B3LYP gives TiGeO4 [Cmmm] (-1% biaxial strain in the (100) plane) a computed band gap E_g of 3.11 eV.

PBEsol predicts that Cu3In2GaSe6 [P-4m2] has an E_f of -0.42 eV per atom.